1. amorphous InGaZnO4 of low density (5.24 g/cm³), O atom (bonded to 2 In, 1 Ga and 1 Zn at 1.83 to 2.54 Å), defect-free, quenched sample 5: HSE06 on r2SCAN geometries (remark: such values missed their lab check; a learned potential made the glass; the sign means little, as η is near 1) ¹⁷O quadrupolar coupling constant C_Q 2.32 MHz